First-principles data

- V_O–S complex near the a-HfO2/a-In2O3 interface, in the amorphous HfO2, 0.0 Å away from interface 1: r2SCAN meta-GGA (remark: one site in one model; a lower state of another sort isn't counted; a lower structure may be missing; the defect moves or rebonds away from this site; includes a wider rearrangement of the stack; an unsure charge correction; its depth differs with its charge; not checked against measurements) passivation reaction energy with bulk orthorhombic S8 as atom reservoir (exothermic if negative), Fermi level at midgap of amorphous In2O3 -0.88 eV, energy of the passivation reaction with H2S that releases H2 (negative = exothermic), EF at midgap of amorphous In2O3 -0.60 eV
- Ru (#194), ordered alloy with Zn substituting for 1 of 16 Ru atoms, neutral Ru15Zn supercell, space group P-6m2, uniaxial tension along [0001], all other stress components relaxed: r2SCAN meta-GGA (remark: run without spin, though a magnetic state lies lower at the highest stress) true tensile stress at 1% strain 4.83 GPa, true tensile stress at 2.5% strain 11.5 GPa, true tensile stress at 5% strain 21.1 GPa, true tensile stress at 7.5% strain 27.9 GPa, true tensile stress at 10% strain 30.7 GPa, true tensile stress at 12.5% strain 31.4 GPa